[r²SCAN] Ba2AgSn (P21/m): mean imaginary dielectric constant ε₂ due to interband transitions at wavelengths of 800 to 2500 nm = 16
[r²SCAN] tetragonal HfTaC2 (P4/mmm): mean imaginary dielectric constant ε₂ due to interband transitions at wavelengths of 800 to 2500 nm = 7.9
[r²SCAN] hexagonal SrCa2Ga6 (P6/mmm): mean imaginary dielectric constant ε₂ due to interband transitions at wavelengths of 800 to 2500 nm = 14
[r²SCAN] HfTaMn (Imma): mean imaginary dielectric constant ε₂ due to interband transitions at wavelengths of 800 to 2500 nm = 38
[r²SCAN] tetragonal Ni2CuZn (P4/mmm): mean imaginary dielectric constant ε₂ due to interband transitions at wavelengths of 800 to 2500 nm = 43
[r²SCAN] orthorhombic Ti3IrN (Cmcm): mean imaginary dielectric constant ε₂ due to interband transitions at wavelengths of 800 to 2500 nm = 40
[r2SCAN+rVV10] tetragonal SrLaSe2 (P4/mmm): mean imaginary dielectric constant ε₂ due to interband transitions at wavelengths of 800 to 2500 nm = 0.65
[r²SCAN] tetragonal Pd6BiSe2 (I4mm): mean imaginary dielectric constant ε₂ due to interband transitions at wavelengths of 800 to 2500 nm = 37
[r²SCAN] hexagonal MgPt2B (P6_222): mean imaginary dielectric constant ε₂ due to interband transitions at wavelengths of 800 to 2500 nm = 30
[r²SCAN] tetragonal Mn2CoAl3 (P4/mmm): mean imaginary dielectric constant ε₂ due to interband transitions at wavelengths of 800 to 2500 nm = 41
[r²SCAN] tetragonal LaCu2InGe (P4/nmm): mean imaginary dielectric constant ε₂ due to interband transitions at wavelengths of 800 to 2500 nm = 23
[r²SCAN] tetragonal Rh2PdPt3 (P4/mmm): mean imaginary dielectric constant ε₂ due to interband transitions at wavelengths of 800 to 2500 nm = 85
[r²SCAN] Rh2GeP (Pmc21): mean imaginary dielectric constant ε₂ due to interband transitions at wavelengths of 800 to 2500 nm = 10
[r²SCAN] alpha-ZrSb2: mean imaginary dielectric constant ε₂ due to interband transitions at wavelengths of 800 to 2500 nm = 35
[r²SCAN] HfNi3 (R-3m): mean imaginary dielectric constant ε₂ due to interband transitions at wavelengths of 800 to 2500 nm = 29
[r²SCAN] tetragonal FePd6Au (P4/mmm): mean imaginary dielectric constant ε₂ due to interband transitions at wavelengths of 800 to 2500 nm = 45
[r²SCAN] Pd6Cu5Al (Cmmm): mean imaginary dielectric constant ε₂ due to interband transitions at wavelengths of 800 to 2500 nm = 29
[r²SCAN] Ti4VB6 (Cmmm): mean imaginary dielectric constant ε₂ due to interband transitions at wavelengths of 800 to 2500 nm = 32
[r²SCAN] tetragonal BaRh2P2 (I4/mmm): mean imaginary dielectric constant ε₂ due to interband transitions at wavelengths of 800 to 2500 nm = 15
[r²SCAN] tetragonal ZrNiAg (P4/nmm): mean imaginary dielectric constant ε₂ due to interband transitions at wavelengths of 800 to 2500 nm = 15
[r2SCAN+rVV10] orthorhombic Sr2Ge2Bi (Cmmm): mean imaginary dielectric constant ε₂ due to interband transitions at wavelengths of 800 to 2500 nm = 17
[r²SCAN] LaMg2Ge (P4/mmm): mean imaginary dielectric constant ε₂ due to interband transitions at wavelengths of 800 to 2500 nm = 22
[r²SCAN] Hf2TiZn (P4/mmm): mean imaginary dielectric constant ε₂ due to interband transitions at wavelengths of 800 to 2500 nm = 34
[r²SCAN] MgZrZn2 (P4/mmm): mean imaginary dielectric constant ε₂ due to interband transitions at wavelengths of 800 to 2500 nm = 18